Calculated properties

Compound & Case & Theory & Remark & Minimum log10 ratio of the uptake rate on Mo(110) to that on SiOCH at 250 °C & Minimum log10 ratio of the uptake rate on Mo(110) to that on SiOCH at 350 °C & log10(uptake rate on Mo(110) / uptake rate on SiOCH) at 250 °C, upper limit & log10(uptake rate on Mo(110) / uptake rate on SiOCH) at 350 °C, upper limit \\
\hline
bare Mo(110) versus methylated amorphous SiO2 (a model of SiOCH), with 2.8 Si-CH3 and 1.4 OH per nm² & initial uptake of bis(ethylbenzene)molybdenum with no inhibitor, precursor at 10 Pa & transition-state theory on r2SCAN+rVV10 (no better than guessing on published processes) & this method missed its lab check on sticking probabilities; first steps on ideal surfaces, not a film's selectivity; one patch of a glass that a learned potential made; the limits are for a further step that takes 1 s or no time; the slab may have a lower form; this approach missed its lab check on selectivity; uptake on Mo(110) may be too high; uptake on SiOCH may be too low & 11.7 & 10.6 & 15.1 & 15.8 \\